DFT results

According to DFT (r2SCAN), rutile ZnF2(0 0 1) (space group P4_2/mnm) (4.7-Å-thick slab) has an electron affinity of 3.5 eV.

At the r2SCAN+D3(BJ) level, the neutral C vacancy (next to 1 B) in Nb6BC3 (space group C2) (30-site supercell) shows a density of states within about 0.4 eV of the Fermi level of 0.374 states/eV per atom.

According to DFT (PBEsol), the (001) surface of ZrS2 (space group P21/c) (9.3 Å film) has a surface energy of 0.9 J/m2.

At the DFT (PBEsol) level, WIrO4 (space group Cmmm) shows a density of states within about 0.2 eV of the Fermi level of 0.269 states/eV per atom, a shear modulus (Hill average) of 92.04 GPa and a Young's modulus (Hill average) of 250.5 GPa.

According to DFT (PBE), the neutral O vacancy (site 3 of 6) in ordered Hf0.25Zr0.75O2 (space group Amm2) (relative to the pure elements, supercell of 24 atoms) has a formation energy of 5.8 eV.

According to DFT (r2SCAN), ordered CoSi0.25Ge0.75(0 1 0) (space group Cm) (9.1-Å-thick slab) (remark: doubtful: it includes the strain energy of another functional's geometry) has a surface energy of 1.9 J/m2.

According to rev-vdW-DF2, a neutral Mo-on-Se antisite defect (next to 3 W) in ordered W0.5Mo0.5Se2 (space group P-6m2) (24-site supercell) has a net spin moment of the cell of 1.996 μB and a largest spin moment on one atom of 1.439 μB.

According to HSE06@PBE, Li3SbO4(1 0 0) (space group I4/mmm) (10.4-Å-thick slab) has an electron affinity of 3.7 eV.